Calculations on a V_Al (q = 0) center (8-fold site) in Y2Pt4NiAl3 [P-4m2, No. 115] (30-atom supercell) with HSE06 yield a density of states N(E) averaged over approximately E_F ± 0.4 eV of 0.400 states/eV per atom. With HSE06, we obtain for La2CoPdC [P4/mmm, No. 123] a density of states N(E) averaged over approximately E_F ± 0.4 eV of 0.408 states/eV per atom. Calculations on a Pt_Ni center in VNi3Se4 [P-43m, No. 215] (substituted fraction x = 1/12) with LDA yield a density of states N(E) averaged over approximately E_F ± 0.4 eV of 0.840 states/eV per atom. With LDA, we obtain for a V_Ge (q = 0) center in ordered Ge0.75Si0.25 [R-3, No. 148] (64-atom supercell) a density of states N(E) averaged over approximately E_F ± 0.4 eV of 0.180 states/eV per atom. With HISS, we obtain for In substituting for Ti in Ti2GaN [P63/mmc] (2.78% In) a density of states N(E) averaged over approximately E_F ± 0.4 eV of 0.292 states/eV per atom. With r²SCAN, we obtain for Li substituting for Ag in AgCu6 [I4/mmm] (1 in 5) a density of states N(E) averaged over approximately E_F ± 0.4 eV of 0.273 states/eV per atom. With r²SCAN, we obtain for Ca2MgPt4Sn3 [P-4m2, No. 115] a density of states N(E) averaged over approximately E_F ± 0.4 eV of 0.483 states/eV per atom. Calculations on Cu5S4 [I-42m, No. 121] with r²SCAN yield a density of states N(E) averaged over approximately E_F ± 0.4 eV of 0.623 states/eV per atom. With PBEsol, we obtain for Y2Sc2CdIn11 [Cm, No. 8] (dopants on mutually distant sites) a density of states N(E) averaged over approximately E_F ± 0.4 eV of 0.420 states/eV per atom. With r2SCAN+rVV10, we obtain for a V_Hf (q = 0) center in HfRhNi2 [P4/mmm, No. 123] (32-atom supercell) a density of states N(E) averaged over approximately E_F ± 0.4 eV of 0.731 states/eV per atom, a spin polarization ratio near the Fermi energy of -39.67 %, a total spin magnetic moment of the cell of 7.774 Bohr magnetons and a highest spin magnetic moment among all atomic sites of 0.543 Bohr magnetons. With vdW-DF3-opt2, we obtain for a V_Y (q = 0) center in Y3CuAl3Ge2 [P31m, No. 157] (27-atom supercell) a density of states N(E) averaged over approximately E_F ± 0.4 eV of 0.424 states/eV per atom. With PBEsol, we obtain for Ir4InSe8 [I-4m2, No. 119] a density of states N(E) averaged over approximately E_F ± 0.4 eV of 0.497 states/eV per atom. Calculations on an Au_Pd center in Ta3Pd2 [I4/mmm, No. 139] (10% Au-doped) with HISS yield a density of states N(E) averaged over approximately E_F ± 0.4 eV of 0.501 states/eV per atom. With LDA, we obtain for Rh2PtCuAl8 [C222, No. 21] a density of states N(E) averaged over approximately E_F ± 0.4 eV of 0.410 states/eV per atom. Calculations on Cd substituting for In in Zr4InGe [P4/mcc] (12.5% Cd) with HSE06 (remark: doubtful) yield a density of states N(E) averaged over approximately E_F ± 0.4 eV of 0.640 states/eV per atom. Calculations on a Br_B center (site 2 of 3) in YB4 [P4/mbm, No. 127] (6.25% Br-doped) with WC yield a density of states N(E) averaged over approximately E_F ± 0.4 eV of 0.222 states/eV per atom.